Calculated properties

At the rev-vdW-DF2 level, adsorbed SiH3SiH2SiH2 on the Si-terminated (111) surface of C54-phase TiSi2 at a CH3CH(CH3)O precoverage of 4.4 nm⁻² (1.36 nm² cell) (remark: this method missed its lab check on clean surfaces; the surface itself rearranges; the layer rearranges into a higher form than its reference, and a lower one may exist; the layer has a lower arrangement that the search missed; the search may have missed a lower arrangement of the layer) shows a ΔE_form (ref. SiH4(g) and H2(g)) of 0.58 eV and a coverage-induced change in adsorption energy from the clean surface (positive if weaker) of 1.38 eV. At the RPBE//rev-vdW-DF2 level, HCO on Ru(10-15) in the presence of preadsorbed EtCp (1.8 ligands/nm²) (1.69 nm² cell) (remark: the same calculation in rev-vdW-DF2 missed its lab check on clean surfaces) shows a reaction energy to form it from the gases CH4, H2O and H2 of 1.53 eV. At the rev-vdW-DF2 level, SiHI2 adsorbed on Si-terminated Mo3Si(110) precovered with 3.0 CO per nm² (1.35 nm² cell) (remark: this method missed its lab check on clean surfaces) shows a reaction energy to form it from the gases HI, SiH4 and H2 of -3.35 eV. According to r2SCAN+rVV10//rev-vdW-DF2, Rh(C2H4)2* on Rh(100) (remark: the same calculation in rev-vdW-DF2 missed its lab check) has an energy of formation from Rh(s), CH4(g) and H2(g) of 2.63 eV. According to optB88-vdW//rev-vdW-DF2, Cu(CF3C(O)CC(CF3)O)(cod) adsorbed on Al/Cu-terminated η2-CuAl(001) (axes b < c < a) (cod: 1,5-cyclooctadiene) (remark: the same calculation in rev-vdW-DF2 missed its lab check; some starts fell apart, so it may be short-lived) has a formation energy w.r.t. Cu(s) + CH4(g) + H2O(g) + HF(g) + H2(g) of 14.97 eV. At the DFT-HSE06 level, V_O near the orthorhombic HfO2(100)/amorphous SiO2 interface (1.9 Å into the amorphous SiO2 from interface 1, at a site bonded to 2 Si, Fermi level at the VBM of orthorhombic HfO2, against O2 molecules) (remark: one site in one model; not checked against measurements) shows a defect formation energy E_f for q = +1 of 4.37 eV and a defect formation energy E_f for q = 0 of 4.81 eV. At the r2SCAN+rVV10//rev-vdW-DF2 level, Ta(NH2)Cp(CO)2 adsorbed on N-terminated ε-TaN(10-11) (remark: the same calculation in rev-vdW-DF2 missed its lab check) shows a formation energy w.r.t. Ta(s) + CH4(g) + H2O(g) + NH3(g) + H2(g) of 4.34 eV. According to DFT-r2SCAN, substitutional N on an O site near the amorphous HfO2/amorphous InGa3Zn2O8 interface (5.5 Å into the amorphous HfO2 from interface 1, at a site bonded to 4 Hf, Fermi level at the VBM of amorphous InGa3Zn2O8, against N2 molecules and O2 molecules) (remark: one site in one model; not checked against measurements) has a defect formation energy E_f for q = 0 of 5.12 eV and a defect formation energy E_f for q = -1 of 6.79 eV. At the DFT-r2SCAN level, interstitial Si near the interface of SiO2 on Si(001) (model 3) (0.2 Å into the amorphous SiO2 from interface 1, bonded to 2 O + 2 Si at charge +2, bonded to 1 O + 2 Si at charge 0, Fermi level at the VBM of Si, against Si) (remark: one site in one model; not checked against measurements) shows a defect formation energy E_f for q = +2 of 3.25 eV and a defect formation energy E_f for q = 0 of 2.30 eV. According to HISS, a near-interface O_i at the GaN(0001)/Al2O3 interface (2.2 Å into the GaN from interface 1, the Ga face, (0001), of GaN against Al2O3, bonded to 4 Ga at charge +2, bonded to 3 Ga at charge -2, Fermi level at the VBM of GaN, against O2 molecules) (remark: one site in one model; includes a wider rearrangement of the stack; the defect moves or rebonds away from this site; not checked against measurements) has a defect formation energy E_f for q = +2 of -2.52 eV. According to rev-vdW-DF2, SiH2I adsorbed on Si-terminated tetragonal WSi2(112) precovered with 14.5 F per nm² (1.24 nm² cell) (remark: this method missed its lab check on clean surfaces; the surface itself rearranges; the layer rearranges into a lower form than its reference; the layer has a lower arrangement that the search missed; may include a further rebuilding of the surface) has a reaction energy to form it from the gases SiH4, HI and H2 of -0.56 eV. At the DFT-r2SCAN level, an O vacancy near the HfO2/Ga-terminated GaAs(001) interface (5.7 Å into the amorphous HfO2 from interface 2, the lower cation-terminated (001) face of GaAs against HfO2, at a site bonded to 3 Hf, Fermi level at the VBM of GaAs, against O2 molecules) (remark: one site in one model; includes a wider rearrangement of the stack; the defect moves or rebonds away from this site; a lower structure may be missing; not checked against measurements) shows a defect formation energy E_f for q = +2 of 2.20 eV. According to HISS, N on O's site near the interface of amorphous Al2O3 on amorphous In3GaZn2O8 (6.9 Å into the amorphous In3GaZn2O8 from interface 1, at a site bonded to 1 Ga + 1 In + 2 Zn, Fermi level at the VBM of amorphous In3GaZn2O8, against N2 molecules and O2 molecules) (remark: one site in one model; not checked against measurements) has a defect formation energy E_f for q = 0 of 4.89 eV and a defect formation energy E_f for q = -1 of 6.49 eV. According to r2SCAN+rVV10//rev-vdW-DF2, CH2CC* on Ir(100) (remark: the same calculation in rev-vdW-DF2 missed its lab check) has a ΔE_form (ref. CH4(g) and H2(g)) of 2.71 eV. At the optB88-vdW//rev-vdW-DF2 level, Al(CH3CH(CH2)CH3)Cp adsorbed on Al/Ru-terminated RuAl(110) (remark: the same calculation in rev-vdW-DF2 missed its lab check; an adsorbate's ring lies on the surface, and has nearly left its metal; some starts fell apart, so it may be short-lived) shows an energy of formation from Al(s), CH4(g) and H2(g) of 5.45 eV. At the rev-vdW-DF2 level, SiH3SiHSiH3 adsorbed on Ni-terminated δ-Ni2Si(100) (axes b < a < c) precovered with 2.9 PF3 per nm² (1.05 nm² cell) (remark: this method missed its lab check on clean surfaces; the layer rearranges into a higher form than its reference, and a lower one may exist; an adsorbate has partly split) shows a ΔE_form (ref. SiH4(g) and H2(g)) of -2.96 eV.